DFT results

Crystal	Symmetry	System	Functional	Remark	Isotropic ²⁷Al hyperfine coupling a [MHz]	Axial ²⁷Al hyperfine coupling b (A∥ = a + 2b) [MHz]
alpha-Al2O3	R-3c	beryllium on the aluminum site (Be_Al), charge 0, spin 1/2, about C1 symmetry, nucleus: Al with 6 O at 1.82 to 1.97 Å, 1.87 Å from the atom with the most spin	PBEsol on HSE06 geometries	the isotropic part lacks core polarization	-19.4	0.81
wurtzite AlN	P63mc	B on Al's site next to interstitial H, charge 0, spin 1/2, about Cs symmetry, nucleus: Al with 4 N at 1.88 to 1.92 Å and 1 B at 2.46 Å, 2.46 Å from the atom with the most spin, mean of 2 alike	DD-PBE0 on HSE06 geometries	this charge is never the stable one; the isotropic part lacks core polarization	-8.54	4.85